First-principles data

Crystal	Symmetry	Case	Theory	Remark	Formation energy [eV]
orthorhombic S3 Se1 Sn2	Ima2, orthorhombic	V<sub>S</sub><sup>×</sup> center (site 2 of 2), 24-atom cell, μ<sub>i</sub> = μ<sub>i</sub>(pure element)	PET-OMat-S (machine-learned potential)	-	1.3
orthorhombic Mg6 S3 Se1 Te2	Pmm2, orthorhombic	S<sub>Te</sub><sup>×</sup> center (site 2 of 2), 24-atom cell, μ<sub>i</sub> = μ<sub>i</sub>(pure element)	GGA-PBEsol	-	-1.2
tetragonal S1 Si1 Zr1	P4/nmm, tetragonal	V<sub>Si</sub><sup>×</sup> center, 24-atom supercell at -2.4% equibiaxial strain parallel to (001), pure elements as reservoirs	GGA-PBEsol	-	2.1
tetragonal Sb1 Se1 Th1	P4/nmm, tetragonal	V<sub>Sb</sub><sup>×</sup> center, 24-atom cell, μ<sub>i</sub> = μ<sub>i</sub>(pure element)	r²SCAN	doubtful	0.9
orthorhombic scandium indium nitride (Sc<sub>3</sub>InN<sub>4</sub>)	Pmmm, orthorhombic	V<sub>Sc</sub><sup>×</sup> center (site 2 of 2), 32-atom cell, μ<sub>i</sub> = μ<sub>i</sub>(pure element)	r²SCAN	doubtful: it includes the strain energy of another functional's geometry	9.8
orthorhombic zirconium platinum silicide (ZrPtSi<sub>2</sub>)	Pmn2<sub>1</sub>, orthorhombic	V<sub>Pt</sub><sup>×</sup> center, 32-atom cell, μ<sub>i</sub> = μ<sub>i</sub>(pure element)	GGA-PBEsol	-	2.2
trigonal Mo1 S2 Se2 W1	P3m1, trigonal	V<sub>W</sub><sup>×</sup> center, 24-atom cell, μ<sub>i</sub> = μ<sub>i</sub>(pure element)	LDA	doubtful: it includes the strain energy of another functional's geometry	5.1
trigonal palladium selenide (PdSe)	P-3m1, trigonal	V<sub>Pd</sub><sup>×</sup> center, 36-site supercell, μ_Se at the Se-rich limit	optB88-vdW	doubtful: it includes the strain energy of another functional's geometry	-0.4
anti-CdI2-type Ta<sub>2</sub>C	-	V<sub>C</sub><sup>×</sup> center, 27-site supercell, μ_C at the C-rich limit	r2SCAN+rVV10	doubtful: it includes the strain energy of another functional's geometry	3.4
cubic intermetallic Au<sub>2</sub>Bi	Fd-3m, cubic	V<sub>Au</sub><sup>×</sup> center, 24-site supercell, μ_Bi at the Bi-rich limit	rSCAN	doubtful: it includes the strain energy of another functional's geometry	0.7
trigonal Ge1 Si1 Sn1	P3m1, trigonal	V<sub>Ge</sub><sup>×</sup> center (next to 3 Ge and 1 Si), 36-atom cell, μ<sub>i</sub> = μ<sub>i</sub>(pure element)	MACE-MPA-0 (machine-learned potential)	-	2.1
1T-NbS<sub>2</sub>	-	S<sub>i</sub><sup>×</sup> center, biaxially strained by +1% in the (0001) plane, supercell of 27 atoms, niobium-rich	PET-OMAD-S (machine-learned potential)	doubtful: it includes the strain energy of another functional's geometry	4.0
orthorhombic tungsten molybdenum nitride (WMoN<sub>2</sub>)	Imm2, orthorhombic	N<sub>i</sub><sup>×</sup> center, 32-atom cell, μ<sub>i</sub> = μ<sub>i</sub>(pure element)	GGA-PBE	-	3.6
monoclinic Al4 As1 Sb3	Cm, monoclinic	V<sub>Al</sub><sup>×</sup> center (site 4 of 4), 32-atom cell, μ<sub>i</sub> = μ<sub>i</sub>(pure element)	revTPSS	doubtful: it includes the strain energy of another functional's geometry	2.4
argutite (GeO<sub>2</sub>)	-	V<sub>O</sub><sup>×</sup> center, 24-site supercell, μ_Ge at the Ge-rich limit	GGA-PBEsol	-	2.0
monoclinic Ge1 O8 Si1 Sn2	C2, monoclinic	V<sub>O</sub><sup>×</sup> center (next to 1 Ge), 24-atom cell, μ<sub>i</sub> = μ<sub>i</sub>(pure element)	r²SCAN	-	3.8
Ta2NbN3	Pmc21	neutral B interstitial, 24-atom cell, from the pure elements	rSCAN	doubtful: it includes the strain energy of another functional's geometry	4.5
orthorhombic intermetallic GaAl<sub>7</sub>	Cmmm, orthorhombic	V<sub>Al</sub><sup>×</sup> center (next to 11 Al and 1 Ga), 32-site supercell, μ_Ga at the Ga-rich limit	GGA-PBE	doubtful: it includes the strain energy of another functional's geometry	0.6
rhombohedral magnesium zinc oxide (MgZnO<sub>2</sub>)	R-3m, rhombohedral	Zn<sub>Mg</sub><sup>×</sup> center, 28-atom cell, μ<sub>i</sub> = μ<sub>i</sub>(pure element)	GGA-PBEsol	-	2.9
TiWAl6	C2/m	neutral C interstitial, 24-atom cell, from the pure elements	r²SCAN	-	1.4
trigonal Se1 Te1 Zn2	P3m1, trigonal	Se<sub>i</sub><sup>×</sup> center, 36-atom supercell at +3% equibiaxial strain parallel to (0001), pure elements as reservoirs	MACE-MPA-0 (machine-learned potential)	-	1.7
ilmenite-type NaNbO<sub>3</sub>	-	V<sub>Na</sub><sup>×</sup> center, 40-atom cell, μ<sub>i</sub> = μ<sub>i</sub>(pure element)	GGA-PBE	doubtful: it includes the strain energy of another functional's geometry	5.0
AsP	-	neutral As-on-P antisite (site 3 of 3) in a sheet, 36-atom cell, P-rich	MACE-MPA-0 (machine-learned potential)	-	0.0
tetragonal Hf1 Se1 Si1	P4/nmm, tetragonal	H<sub>i</sub><sup>×</sup> center, 24-atom cell, μ<sub>i</sub> = μ<sub>i</sub>(pure element)	GGA-PBEsol	doubtful: it includes the strain energy of another functional's geometry	0.7